[mTASK] NbTaSr₂N₂O₄ in P4cc, under an applied pressure of 7.5 GPa: electron effective mass m* = 0.57 m_0
[rVV10] C₄H₁₀Br₂CuN₁₀ in P1̄, under an applied pressure of 4 GPa (remark: doubtful): electron effective mass m* = 4.32 m_0
[hybrid DFT (HSE06)] AlO in Imm2, -2% biaxial strain in the (010) plane (remark: doubtful): electron effective mass m* = 0.64 m_0
[DFT-PBEsol] ScB4N5 in I-4 (remark: doubtful): electron effective mass m* = 0.79 m_0